First-principles data

| compound | space group | method | partial DOS of La 5d states at E_F per eV and La atom | partial DOS of La 4f states at E_F per eV and La atom | partial DOS of Pd 4d states at E_F per eV and Pd atom | partial DOS of Pt 5d states at E_F per eV and Pt atom | partial DOS of In 5s states at E_F per eV and In atom | partial DOS of In 5p states at E_F per eV and In atom |
|---|---|---|---|---|---|---|---|---|
| LaPdPtIn2 | #129 | DFT-r2SCAN | 0.94 | 0.11 | 0.26 | 0.25 | 0.067 | 0.63 |